Simulation summary

crystal	symmetry	functional	formation energy [eV/atom]
intermetallic Cs3Rb2AuBi2	#166	PET-OMat-S (machine-learned potential)	-0.41
intermetallic HfTaNb	#156	PBEsol	0.06
Ba2Au4AlGe3 (barium gold aluminum germanide)	#115	SevenNet-l3i5 (machine-learned potential)	-0.56
intermetallic Ti4CuBi2	#140	r2SCAN	-0.20